Within HSE06 hybrid DFT, Ba3ZrTi2O9 (P-3m1) is found to have a calculated E_gap of 3.6 eV. Within r2SCAN meta-GGA, La1 Ni8 Si3 (C2/c) is found to have a La 5d PDOS at E_F (states/eV/La atom) of 0.45, a La 4f PDOS at E_F (states/eV/La atom) of 0.061, a Ni 3d PDOS at E_F (states/eV/Ni atom) of 0.67 and a Si 3p PDOS at E_F (states/eV/Si atom) of 0.37. Within r2SCAN+rVV10 shifted to the HSE06 gap, 3R-MoTe2 (R3m) is found to have a calculated onset–gap separation (E_onset − E_gap) of 0.24 eV, a direct absorption onset at α = 10 μm⁻¹ of 1.51 eV, a direct absorption coefficient at 589 nm of 28 per μm and a limiting efficiency of a 0.5-micrometre-thick solar cell based on the direct absorption spectrum of 25.7 %. Within r2SCAN + SOC, LaAlO3 (I4/mcm) is found to have a spin-splitting energy ΔE (VB) of 0.00 meV, a linear spin-splitting coefficient for holes of 0.00 eV Å, a spin-orbit-induced spin splitting in the conduction band of 0.00 meV and a spin-splitting strength α in the conduction band of 0.00 eV Å. Within r2SCAN meta-GGA, Au3 Ga2 Sr2 (Cmcm) is found to have an imaginary part of the dielectric constant due to interband transitions at 0.5 eV of 81, an imaginary part of the dielectric constant due to interband transitions at 0.75 eV of 44, an imaginary part of the dielectric constant due to interband transitions at 1 eV of 34, an imaginary part of the dielectric constant due to interband transitions at 1.25 eV of 26, an imaginary part of the dielectric constant due to interband transitions at 1.5 eV of 18 and an imaginary part of the dielectric constant due to interband transitions at 2 eV of 12. Sr3Fe2TeO9 (P-3c1) was studied in r2SCAN+U, where its valence-band hole effective mass within the ab plane equals 3.3 m_0 and its c-axis hole effective mass equals 4.5 m_0. Within r2SCAN meta-GGA, In1 Th8 (I4/mmm) is found to have an average atomic basin volume of thorium from Bader analysis of 31.9 Å3 and an average atomic basin volume of indium from Bader analysis of 30.5 Å3. C1 Cl1 F3 O3 S1 (P2₁/c) was studied in r2SCAN+rVV10, where its EFG tensor eigenvalue V_zz for C equals -0.36 ×10²¹ V/m², its asymmetry parameter of the electric field gradient at C equals 0.39, its EFG tensor eigenvalue V_zz for S equals -8.52 ×10²¹ V/m², its asymmetry parameter of the electric field gradient at S equals 0.61, its absolute value of eQV_zz/h at the sulfur nucleus equals 14.3 MHz and its S NQR frequency ν_NQR (highest line) equals 7.58 MHz. Ga3 Mn1 Ti4 (Pmm2) was studied in r2SCAN meta-GGA, where its average Bader charge of Ti equals 1.11 e, its average Bader charge of Mn equals -0.91 e and its average Bader charge of Ga equals -1.17 e. Within r2SCAN+rVV10, Br1 Ga1 Ge1 (Cmcm) is found to have a calculated E_gap of 0.5 eV. Au2 Mn1 Pd5 (I4/mmm) was studied in r2SCAN meta-GGA, where its highest spin moment in any atom-centred sphere equals 4.31 μB. C3 Hf4 S3 Ti2 (C2/c) was studied in r2SCAN meta-GGA, where its average volume per atom equals 14 Å³ per atom. As2 Ca1 Mg1 Ra1 (Cmc2₁) was studied in r2SCAN+rVV10 shifted to the HSE06 gap, where its long-wavelength refractive index equals 2.85, its optical dielectric constant equals 8.12, its refractive index n (λ = 589 nm) equals 3.43, its static electronic birefringence equals 0.075, its double refraction for 589 nm light equals 0.298 and its direct absorption onset at α = 1 μm⁻¹ equals 1.74 eV. Within r2SCAN meta-GGA, Pd3Ag2S (P4132) is found to have a density of electronic states at ε_F of 0.39 per eV per atom. Ti4WBi2 (I4/mcm) was studied in r2SCAN meta-GGA, where its closest W–W contact distance equals 2.61 Å, its shortest Ti–W bond length equals 2.68 Å and its shortest Ti–Bi bond length equals 2.92 Å. Within r2SCAN+rVV10, Ag2MgGeSe4 (I-4) is found to have an electron effective mass of 0.15 m_0.